Crystal  Space group  Functional  Computed minimum vertical band gap [eV]
Mg2Cd2SeTe3  #42  DFT-LDA  1.148